Computed values

formula  symmetry  system  functional  result  measured
monoclinic KAgBiCl₅  C2/c, #15  -  HSEsol  average volume per atom 30.9 A^3/atom  -
NaBa2O  Cmme  -  DFT-r2SCAN  magnetic moment 0.00 μB per atom  -
triclinic As₂Se₅ (diarsenic pentaselenide)  P1̄, #2  -  DFT-r2SCAN  ΔHf -0.05 eV atom⁻¹  -
monoclinic C₆O₃N₆(001) surface  P2₁, #4  -  r2SCAN+rVV10  surface energy 0.14 J m-2  -
3C-carborundum  F4̄3m, #216  -  DD-r2SCANH  excess of the smallest direct bandgap over the fundamental bandgap at the DD-r2SCANH level 3.50 eV  -
monoclinic Na₂ZnGe₂S₆  Cc, #9  -  DFT-HSE06  calculated energy band gap 3.49 eV  band gap = 3.25 eV
tetragonal BiCu₃Se₄  I4̄2m, #121  V_{Cu}⁰  DFT-r2SCAN  change in net magnetic moment per vacancy 0.00 μ_B  -
InVCl3  P63cm  -  DFT-HSE06  calculated minimum direct band gap 3.46 eV; calculated E_gap with SO coupling 3.28 eV  -